tetragonal Ba-Ga compound Ba5Ga in P4/mmm, No. 123
functional: PBEsol
ΔH_f: -0.1 eV atom⁻¹

orthorhombic BaMg2S2Se in Immm, No. 71
functional: GLLB-SC
m_e*: 0.44 m₀

trigonal ordered Hf0.5Zr0.5Se1.5Te0.5 in P3m1, No. 156
functional: LDA
ΔH_f: -1.2 eV atom⁻¹

rhombohedral Al3AsIn2N4 in R3m, No. 160
functional: MN15-L
D(E) averaged from about 0.2 eV below to about 0.2 eV above E_F: 0.110 states/eV per atom